Calculated properties

| Compound | Case | Functional | Remark | Se 3d core-electron binding energy shift ΔCEBE referenced to defect-free bulk (initial-state model, mean of 2 atoms at a distance of 4.1 Å from the defect centre) [eV] | Se 3d core-electron binding energy shift ΔCEBE referenced to defect-free bulk (initial-state model, mean of 2 atoms at a distance of 4.2 Å from the defect centre) [eV] | W 4f core-electron binding energy shift ΔCEBE referenced to defect-free bulk (initial-state model, mean of 2 atoms at a distance of 4.2 Å from the defect centre) [eV] | Se 3d core-electron binding energy shift ΔCEBE referenced to defect-free bulk (initial-state model, mean of 2 atoms at a distance of 4.8 Å from the defect centre) [eV] |
|---|---|---|---|---|---|---|---|
| 2H-Se₂W | selenium vacancy next to a molybdenum-for-tungsten substitution, 2H structure, lattice parameters fixed at measured values, net charge 0 | DFT (r2SCAN) | such values missed their lab check, which had only other elements | 0.01 | 0.09 | -0.01 | 0.10 |